DFT results

MgScZn₄ (Pmmm) was studied in GGA-PBEsol, where its mass density equals 5.561 g/cm3, its mean distance to the closest neighbouring atom equals 2.639 Å, its a equals 3.045 Å, its unit cell dimension b equals 4.330 Å, its lattice parameter c equals 7.492 Å and its mean distance between the magnesium site and the 14 closest atoms equals 2.944 Å.

Within r²SCAN, ordered Hf₀.₅Ti₀.₅TaN (Pm) is found to have a mass density of 12.69 g/cm3, a mean distance to the closest neighbouring atom of 2.139 Å, an a of 4.894 Å, a unit cell dimension b of 3.026 Å, a lattice parameter c of 5.449 Å and an interaxial angle β in the conventional cell of 91.07 deg.

Within r²SCAN, NiSi₃VZr (Amm2) is found to have a mass density of 5.440 g/cm3, a mean distance to the closest neighbouring atom of 2.470 Å, an a of 3.621 Å, a unit cell dimension b of 3.670 Å, a lattice parameter c of 13.10 Å and a mean distance between the vanadium site and the 10 closest atoms of 2.539 Å.

Within GGA-PBEsol, I₂K (C2/m) is found to have a mass density of 3.149 g/cm3, a mean distance to the closest neighbouring atom of 3.196 Å, an a of 9.250 Å, a unit cell dimension b of 5.256 Å, a lattice parameter c of 13.16 Å and an interaxial angle β in the conventional cell of 105.1 deg.

Ca2MgH6 (P-3m1) was studied in HSE, where its mass density equals 1.963 g/cm3, its mean distance to the closest neighbouring atom equals 2.017 Å, its a equals 5.283 Å, its lattice parameter c equals 3.868 Å and its mean distance between the calcium site and the 12 closest atoms equals 2.511 Å.

Within r²SCAN, Cu₃SnTe₄ (I-42m) is found to have a mass density of 6.166 g/cm3, a mean distance to the closest neighbouring atom of 2.591 Å, an a of 6.036 Å, a lattice parameter c of 12.12 Å and a mean distance between the copper site and the 4 closest atoms of 2.561 Å.

Within r²SCAN, GeLi₂Te₄Zn (I-4) is found to have a mass density of 4.585 g/cm3, a mean distance to the closest neighbouring atom of 2.650 Å, an a of 6.389 Å, a lattice parameter c of 11.75 Å and a mean distance between the lithium site and the 4 closest atoms of 2.771 Å.

Cl₆Fr₂In₃Tl (Amm2) was studied in r²SCAN (remark: doubtful: the cells may differ in a second way, such as a distortion that only some of them made, so their differences needn't come from the stated change), where its mass density equals 4.450 g/cm3, its mean distance to the closest neighbouring atom equals 3.006 Å, its a equals 6.474 Å, its unit cell dimension b equals 6.690 Å, its lattice parameter c equals 20.81 Å and its average distance between Tl and its 6 nearest neighbours equals 3.248 Å.